Calculated properties

PBEsol on HSE06 geometries run on monoclinic HfO2, Al_Hf–Sc_Hf pair, charge -1, spin 1/2, about C1 symmetry, nucleus: Hf with 7 O at 2.07 to 2.22 Å, 3.14 Å from the atom with the most spin (remark: this charge is never the stable one) finished: net spin within the atom's Voronoi cell = -0.003 electrons